First-principles data

DFT (LDA) predicts that GeTiO4 [Cmmm] (remark: doubtful: it includes the strain energy of another functional's geometry) has a formation energy from the elements of -2.66 eV/atom.
DFT-PBE gives AgSe [#216] a formation energy from the elements of 0.08 eV/atom.
DFT-PBEsol gives Hf<sub>2</sub>Ni<sub>3</sub>Si<sub>4</sub> [#64] a formation energy from the elements of -0.84 eV/atom.
PET-OMAD-S (machine-learned potential) predicts that HfSiC<sub>2</sub> [#156] has a formation energy from the elements of -0.07 eV/atom.
PBEsol+D3 predicts that Mg3P2 [P-3m1] (remark: doubtful: it includes the strain energy of another functional's geometry) has a formation energy from the elements of -0.67 eV/atom. As measured, Mg3P2 (Ia-3) has a formation enthalpy of -464.6 kJ/mol, or -0.9631 eV/atom (298 K, relative to white phosphorus).
PBE+D3(BJ) gives WMo<sub>3</sub>SeTe<sub>7</sub> [#6] a formation energy from the elements of -0.25 eV/atom.
PET-MAD-S 1.6 (machine-learned potential) predicts that CrB-type YGe [Cmcm] has a formation energy from the elements of -0.99 eV/atom.
rev-vdW-DF2 gives FeBiSbTe<sub>4</sub> [#160] a formation energy from the elements of 0.00 eV/atom.
PET-OMAD-S (machine-learned potential) predicts that L12-ordered Au<sub>3</sub>Ag has a formation energy from the elements of -0.04 eV/atom.
vdW-DF-C09 gives TaW<sub>3</sub> [#65] (remark: doubtful: it includes the strain energy of another functional's geometry) a formation energy from the elements of -0.06 eV/atom.
PET-OMat-S (machine-learned potential) gives HfPd2 [I4/mmm] a formation energy from the elements of -0.83 eV/atom.
MACE-MPA-0+D3(BJ) (machine-learned potential) gives In<sub>4</sub>GaSb<sub>2</sub>As<sub>3</sub> [#8] a formation energy from the elements of -0.13 eV/atom.
PBE+D3(BJ) gives a 2D form of InGaSe<sub>2</sub> [#186] (1 layer) a formation energy from the elements of -0.43 eV/atom.
DFT-PBE predicts that GaAlBiAs [I212121] (remark: doubtful: it includes the strain energy of another functional's geometry) has a formation energy from the elements of -0.15 eV/atom.
DFT-PBE predicts that FeNi<sub>2</sub>Zn [#47] (remark: doubtful: it includes the strain energy of another functional's geometry) has a formation energy from the elements of -0.14 eV/atom.
r2SCAN+D3(BJ) predicts that Al<sub>2</sub>CS [#160] (remark: doubtful: it includes the strain energy of another functional's geometry) has a formation energy from the elements of -0.63 eV/atom.
MACE-MPA-0+D3(BJ) (machine-learned potential) predicts that Li<sub>2</sub>TaNbO<sub>6</sub> [#146] has a formation energy from the elements of -2.76 eV/atom.
MACE-MPA-0+D3(BJ) (machine-learned potential) predicts that Zn<sub>2</sub>Sn<sub>2</sub>AsP<sub>3</sub> [#5] has a formation energy from the elements of -0.16 eV/atom.
PET-OMat-S (machine-learned potential) gives Ga<sub>4</sub>P<sub>2</sub>AsSb [#160] a formation energy from the elements of -0.28 eV/atom.
DFT-PBEsol gives MgCd<sub>3</sub>O<sub>4</sub> [#38] a formation energy from the elements of -1.40 eV/atom.
DFT-r2SCAN predicts that Si6Sn3Ge2C [P3] has a formation energy from the elements of 0.21 eV/atom.
DFT-PBE gives Hf2CoCuGe2 [R3m] (remark: doubtful: it includes the strain energy of another functional's geometry) a formation energy from the elements of -0.51 eV/atom.
revTPSS gives Y<sub>7</sub>InO<sub>12</sub> [#6] (remark: doubtful: it includes the strain energy of another functional's geometry) a formation energy from the elements of -3.30 eV/atom.
DFT-PBE predicts that beta-LiPb [Pm-3m] has a formation energy from the elements of -0.29 eV/atom. Experiment gives it a formation enthalpy of -61.2 kJ/mol (β-brass type, 298 K).
DFT (LDA) predicts that InGaTe<sub>2</sub> [#187] has a formation energy from the elements of -0.28 eV/atom.
rSCAN gives alpha-gallium sesquioxide [#167] (remark: doubtful: it includes the strain energy of another functional's geometry) a formation energy from the elements of -2.08 eV/atom. In the lab, Ga2O3 (C2/m) shows a formation enthalpy of -1089 kJ/mol (298.15 K).
SCAN gives BiSbScFeO<sub>6</sub> [#146] (remark: doubtful: it includes the strain energy of another functional's geometry) a formation energy from the elements of -2.02 eV/atom.
TPSS gives Hf<sub>2</sub>SnGeO<sub>8</sub> [#71] (remark: doubtful: it includes the strain energy of another functional's geometry) a formation energy from the elements of -2.60 eV/atom.
PET-MAD-S 1.6 (machine-learned potential) predicts that NbSSe [#164] (remark: doubtful: it includes the strain energy of another functional's geometry) has a formation energy from the elements of -1.08 eV/atom.
SevenNet-0 (machine-learned potential) predicts that PdPb<sub>4</sub> [#68] has a formation energy from the elements of -0.15 eV/atom.
MACE-MPA-0+D3(BJ) (machine-learned potential) predicts that wurtzite GaN [P63mc] has a formation energy from the elements of -0.64 eV/atom. As measured, it has a formation enthalpy of -37.7 kcal/mol (N2 equilibrium pressure).
DFT-PBEsol gives Ge<sub>3</sub>Sb<sub>2</sub>Se<sub>3</sub>Te<sub>3</sub> [#8] a formation energy from the elements of -0.12 eV/atom.